First-principles data

[HSE06] NbCoPb [F-43m], on the lattice of NbIrPb (remark: doubtful: the gap is so narrow that the bands may be crossed or inverted): theoretical band gap Eg = 0.08 eV
[optB88-vdW] Ti-Rh compound TiRh [P2/m]: theoretical band gap Eg = 0.00 eV; vs lab value: TiRh (phase not stated): band gap 0 eV (a metal, no gap)
[HISS+SOC] chalcopyrite MgGeP2, (100) in-plane biaxial strain of +1%: theoretical band gap Eg = 2.42 eV; vs lab value: unstrained MgGeP2 (sphalerite, F-43m): band gap 2.0 eV
[r2SCANh] copper silver gallium bromide CuAgGa2Br8 [C2]: theoretical band gap Eg = 3.09 eV
[DD-r2SCANH] CsPb2F5 [I4/mmm], +0.8% uniaxial strain along [100]: theoretical band gap Eg = 6.44 eV
[DD-r2SCANH] RaMgBiH [P3m1]: theoretical band gap Eg = 2.36 eV
[HISS] barium silver tin oxide BaAg2SnO4 [I222]: theoretical band gap Eg = 1.70 eV
[r2SCAN+SOC] scandium zirconium zinc carbide Sc2ZrZnC [P4/mmm]: theoretical band gap Eg = 0.00 eV